Task: estimate the transition-state theory on r2SCAN+rVV10 with PBEsol's prefactor result for a single Cu adatom at an A-type step on Cu(111) with Ru in every other edge site (remark: this method missed its lab check on barriers; the added element's arrangement is assumed; only a scale, as the barrier is under 3 kT).
Answer: terrace diffusion hop rate per path at 250 °C 2.2e+11 s⁻¹ and terrace diffusion hop rate per path at 400 °C 3.6e+11 s⁻¹